Calculated properties

## amorphous InGaZnO4 of low density (4.75 g/cm³), Zn atom (bonded to 4 O; 3.56 Å from the defect) at an O vacancy (charge +2; the missing O was bonded to 3 In and 1 Ga; nearest metals In at 2.4 Å, In at 2.6 Å, Ga at 2.7 Å, In at 3.0 Å and Zn at 3.6 Å)
DFT (r2SCAN) results
remark: not checked against measurements; a learned potential made the glass; the structure isn't a minimum in HSE06; includes a lasting rearrangement of the glass; without the cell's charged background, about 0.2 eV higher per unit of positive charge; with the core hole its sign may differ
ΔE_B(Zn 1s, initial state) with respect to the pristine-film Zn average: 0.01 eV
defect-induced initial-state shift in the Zn 1s binding energy of the same atom: 0.21 eV

## lanthanum- and cerium-doped Pca2_1 HfO2 with the two dopants on 6.25% and 3.12% of the cation sites respectively and 1.56% of the O sites vacant for charge compensation, σ = 0, one Hf29La2CeO63 SQS supercell, coherent polarization reversal with polar/spacer layer exchange
DFT-PBEsol results
remark: not checked against measurements; another path to the same state is lower
polarisation switching barrier: 78.5 meV per formula unit

## OsLa3 (Pnma), at the r2SCAN equilibrium geometry, lattice constants ordered c < a < b
LAK + Boltzmann transport with a constant mean free path results
remark: the same calculation in r2SCAN missed its lab check
apparent Hall density at T = 295 K based on the magnitude of the average R_H: 9.84 ×10²² cm⁻³
μ_Hall/ℓ (T = 295 K, MFP ℓ in nm): 0.181 cm²/Vs

## a shorted capacitor of wurtzite AlN (0001) between Mo(110) electrodes, 8 cation planes thick, bcc Mo strained to fit the film, abrupt single-domain model, polarized from bottom to top, with one N moved from the film's outermost layer into the electrode at the top interface, one per 42 Å², neutral cell, planes counted from the interface that the polarization points away from
r²SCAN+rVV10 results
remark: not checked against measurements
cation ⟨q_Bader⟩ in cation layer 7: 2.37 e
cation ⟨q_Bader⟩ in cation layer 8: 1.86 e

## InMe3 adsorbed on hydroxylated monoclinic HfO2(-111), with 2.3 terminal OH, 2.3 bridging OH and 2.3 H2O per nm², coverage 0.76 per nm², intact
rev-vdW-DF2//r²SCAN+rVV10 results
remark: not checked against measurements; a bond of the surface opens
adsorption energy, defined as E(adsorbate/surface) − E(surface) − E(free adsorbate): -0.77 eV

## Si2N2O (amorphous), reaction Si-N + HBr → Si-Br + H-N of one molecule with one Si-N bond, one bond picked for low TS energy, r = 1.72 Å, attacked Si coordination: 1 O + 3 N, leaving N coordination: 3 Si (87°, 122° to the bond)
r²SCAN on r²SCAN+rVV10 geometries results
remark: the same calculation in r2SCAN+rVV10 missed its lab check on reaction energies; a learned potential made the glass; the attacked bond doesn't fully break
overall reaction energy from the free gas molecule and guest-free glass to the product (negative if downhill): 0.81 eV

## neutral H atom interacting with a neutral K atom in vacuum, lowest state found, referenced to the free atoms
scalar-relativistic r²SCAN results
remark: not checked against measurements
interatomic potential at 0.25 Å: 335.2 eV
interatomic potential at 0.3 Å: 238.9 eV
interatomic potential at 0.35 Å: 174.1 eV
interatomic potential at 0.4 Å: 128.5 eV
interatomic potential at 0.45 Å: 95.86 eV
interatomic potential at 0.5 Å: 72.27 eV

## heavily doped Ge (Fd-3m) with As substituting for 0.781% of the host atoms (3.4×10²⁰ cm⁻³), periodic dopants in charge state q = 0, undoped lattice parameters from r2SCAN, w/o SOC, CB edge taken as E_c(L)
DFT (r2SCAN) results
remark: the same calculation in HSE06 missed its lab check; the Fermi level is uncertain; the sampled k-points may miss some valleys
E_F relative to the VB edge: 0.719 eV
blue shift of the absorption edge: 0.354 eV